Calculated properties

Within r2SCAN+rVV10, for the best-conducting or the mean polarisation, intermetallic Hf2Sn in P6_3/mmc, No. 194 (remark: above a zero of ε1 at 1.97 eV that is too damped to count) is found to have an energy of the lowest plasmon for the best-conducting or the mean polarisation of 16.63 eV.

intermetallic Pr12Ni6Zn in Im-3, No. 204 was studied in r2SCAN, for the best-conducting or the mean polarisation (remark: above a zero of ε1 at 0.43 eV that is too damped to count), where its energy of the lowest plasmon for the best-conducting or the mean polarisation equals 11.62 eV.

Within r2SCAN, for the best-conducting or the mean polarisation, the zirconium sulfide Zr21S8 in I4/m, No. 87 (remark: above a zero of ε1 at 2.25 eV that is too damped to count) is found to have an energy of the lowest plasmon for the best-conducting or the mean polarisation of 18.57 eV.

Within r2SCAN+rVV10, for the best-conducting or the mean polarisation, SnSbSe3 in R3m (wavelength: 633, thickness: 10) (remark: above a zero of ε1 at 0.49 eV that is too damped to count) is found to have an energy of the lowest plasmon for the best-conducting or the mean polarisation of 17.36 eV.

Within r2SCAN, for the best-conducting or the mean polarisation, the zirconium ruthenium oxide Zr3RuO in Cmcm, No. 63 (remark: above a zero of ε1 at 0.40 eV that is too damped to count) is found to have an energy of the lowest plasmon for the best-conducting or the mean polarisation of 9.97 eV.

ZrBi in Cmcm was studied in r2SCAN, for the best-conducting or the mean polarisation (remark: above a zero of ε1 at 0.31 eV that is too damped to count), where its energy of the lowest plasmon for the best-conducting or the mean polarisation equals 16.66 eV.

CrB-type YGe in Cmcm, No. 63 was studied in r2SCAN, for the best-conducting or the mean polarisation (remark: above a zero of ε1 at 1.38 eV that is too damped to count), where its energy of the lowest plasmon for the best-conducting or the mean polarisation equals 15.13 eV.

Within r2SCAN, for the best-conducting or the mean polarisation, Ti3ON in C2/m, No. 12 (remark: above a zero of ε1 at 1.01 eV that is too damped to count) is found to have an energy of the lowest plasmon for the best-conducting or the mean polarisation of 9.04 eV.

Within PBEsol, for the best-conducting or the mean polarisation, ThAsSe in P4/nmm, No. 129 (wavelength: 555, thickness: 200) (remark: above a zero of ε1 at 1.84 eV that is too damped to count) is found to have an energy of the lowest plasmon for the best-conducting or the mean polarisation of 17.04 eV.

Within r2SCAN, for the best-conducting or the mean polarisation, Ni9SiSb2 in P-3m1, No. 164 (remark: above a zero of ε1 at 0.56 eV that is too damped to count) is found to have an energy of the lowest plasmon for the best-conducting or the mean polarisation of 17.78 eV.

Within r2SCAN, for the best-conducting or the mean polarisation, intermetallic Li2PdAl in F-43m, No. 216 (wavelength: 633, thickness: 10) (remark: above a zero of ε1 at 4.18 eV that is too damped to count) is found to have an energy of the lowest plasmon for the best-conducting or the mean polarisation of 7.42 eV.

the vanadium molybdenum silicide VMo4Si3 in I4/mcm, No. 140 was studied in r2SCAN, for the best-conducting or the mean polarisation (remark: above a zero of ε1 at 0.30 eV that is too damped to count), where its energy of the lowest plasmon for the best-conducting or the mean polarisation equals 22.10 eV.

Within r2SCAN, for the best-conducting or the mean polarisation, intermetallic Ca2MgPd2 in Immm, No. 71 (remark: above a zero of ε1 at 2.38 eV that is too damped to count) is found to have an energy of the lowest plasmon for the best-conducting or the mean polarisation of 7.43 eV.

the nickel platinum boride Ni3Pt2B2 in C2/m, No. 12 was studied in r2SCAN, for the best-conducting or the mean polarisation (remark: above a zero of ε1 at 3.31 eV that is too damped to count), where its energy of the lowest plasmon for the best-conducting or the mean polarisation equals 22.33 eV.

the iron cobalt boride Fe2CoB2 in Cmmm, No. 65 was studied in r2SCAN, for the best-conducting or the mean polarisation (remark: above a zero of ε1 at 1.81 eV that is too damped to count), where its energy of the lowest plasmon for the best-conducting or the mean polarisation equals 22.87 eV.

Within r2SCAN, for the best-conducting or the mean polarisation, the tantalum niobium tungsten sulfide Ta2NbWS8 in Imm2, No. 44 is found to have an energy of the lowest plasmon for the best-conducting or the mean polarisation of 1.05 eV.

Ti2SnC MAX phase was studied in r2SCAN, for the best-conducting or the mean polarisation (remark: above a zero of ε1 at 1.31 eV that is too damped to count), where its energy of the lowest plasmon for the best-conducting or the mean polarisation equals 16.15 eV.

Cr3S4-type FeTi2S4 in C2/m, No. 12 was studied in r2SCAN, for the best-conducting or the mean polarisation (remark: above a zero of ε1 at 0.62 eV that is too damped to count), where its energy of the lowest plasmon for the best-conducting or the mean polarisation equals 20.89 eV.

the scandium hafnium nitride Sc3Hf5N8 in R-3m, No. 166 was studied in r2SCAN, for the best-conducting or the mean polarisation, where its energy of the lowest plasmon for the best-conducting or the mean polarisation equals 2.77 eV.

the yttrium indium telluride Y5InTe4 in I4/m, No. 87 was studied in r2SCAN+rVV10, for the best-conducting or the mean polarisation (remark: above a zero of ε1 at 1.04 eV that is too damped to count), where its energy of the lowest plasmon for the best-conducting or the mean polarisation equals 15.50 eV.

Within r2SCAN, for the best-conducting or the mean polarisation, Zr3SiN in Cmcm, No. 63 (wavelength: 633, thickness: 10) (remark: above a zero of ε1 at 1.46 eV that is too damped to count) is found to have an energy of the lowest plasmon for the best-conducting or the mean polarisation of 17.07 eV.

PdSe2 in Pa-3 was studied in r2SCAN, for the best-conducting or the mean polarisation (remark: above a zero of ε1 at 2.00 eV that is too damped to count), where its energy of the lowest plasmon for the best-conducting or the mean polarisation equals 21.48 eV.

intermetallic Nb8Fe in Fmmm, No. 69 was studied in r2SCAN+rVV10, for the best-conducting or the mean polarisation, where its energy of the lowest plasmon for the best-conducting or the mean polarisation equals 11.63 eV.

the iron cobalt boride FeCo2B in Pnma, No. 62 was studied in r2SCAN, for the best-conducting or the mean polarisation (remark: above a zero of ε1 at 0.92 eV that is too damped to count), where its energy of the lowest plasmon for the best-conducting or the mean polarisation equals 22.25 eV.